Simulation summary

B2GP-PLYP-D3(BJ)//ωB97X-D3(BJ) run on gas-phase ion-pair formation e⁻ + GeCl2(OEt) → GeCl(OEt)⁺ + Cl⁻ + e⁻ (remark: not checked against measurements) finished: reaction threshold energy from thermochemistry at 0 K = 7.78 eV
r2SCAN run on H interstitial near the interfaces of Hf0.5Zr0.5O2 on SiO2 on Si(001), 1.5 Å into the amorphous Hf0.5Zr0.5O2 from interface 3, the second interface of SiO2 with Hf0.5Zr0.5O2, bonded to 1 O at charge +1, bonded to 1 Hf at charge -1, Fermi level at the VBM of Si, against H2 molecules (remark: one site in one model; not checked against measurements) finished: defect formation energy in charge state +1 = 0.62 eV, defect formation energy in charge state 0 = 2.44 eV, defect formation energy in charge state -1 = 1.65 eV
detailed balance with unit sticking on optB88-vdW//rev-vdW-DF2 run on CH2CCHCCH adsorbate on a Ni/Si-terminated NiSi(010) slab (bulk axes b < a < c) (remark: the same calculation in rev-vdW-DF2 missed its lab check on binding energies) finished: lg(k_des/s⁻¹) at T = 200 °C = -24.1, lg(k_des/s⁻¹) at T = 300 °C = -16.2, lg(k_des/s⁻¹) at T = 400 °C = -10.7
RPBE//rev-vdW-DF2 run on reaction Ru(C2H5)Cp(CO)2* → RuCp(CO)2* + C2H5* on Ru(0001) precovered with 1.9 (Cp) per nm², surface cell area 1.59 nm² (remark: the reactant is unbound in this method, so this means little) finished: activation energy (Ea) relative to the adsorbed reactant state = 0.98 eV
HISS run on β-silicon nitride [P6_3/m], Si(i), spin magnetic moments of 1 and 0 μB in charge states +1 and 0, respectively (remark: the spin is unsure; such values missed their lab check) finished: vertical luminescence energy for conduction-band electron capture, initial defect charge +1 = 1.69 eV, vertical absorption energy for exciting an electron from the defect at charge 0 to the conduction band = 3.71 eV, vertical emission energy for recombination of a valence band hole with the defect in charge state 0 = 2.92 eV, vertical optical transition energy for hole ionization at q = +1 = 4.94 eV
HISS + one-dimensional multiphonon theory with HSE06 coupling run on α-quartz silica [P3_221], Au(i), net magnetization 1 μB (q = 0), 0 μB (q = -1), metastable geometry for q = -1 (remark: one charge is never the lowest (negative U); such values missed their lab check badly, and real capture can be far faster) finished: electron trapping cross-section at 300 K, direct multiphonon mechanism, trap charge 0 before capture = 3.5e-18 cm²
PBEsol + Boltzmann transport with a constant mean free path run on beta-RhBi2, r2SCAN-relaxed structure, a < b < c (remark: the same calculation in r2SCAN missed its lab check; without dispersion, so weakly bound layers or chains may lie too far apart; a component's sign depends on the scattering that is assumed) finished: directionally averaged low-field Hall coefficient R0 at T = 295 K = 8.87 ×10⁻¹⁰ m³/C
r2SCAN-D4//ωB97X-D3(BJ) run on gaseous Ru(dmpd), name: (2,4-dimethylpentadienyl)ruthenium (remark: not checked against measurements) finished: vertical ionization potential = 5.70 eV, adiabatic ionisation potential (AIP) = 5.54 eV, vertical electron affinity (VEA) = 0.57 eV, electron affinity E(optimized neutral) − E(optimized anion) = 0.71 eV, vertical detachment energy of the anion = 0.78 eV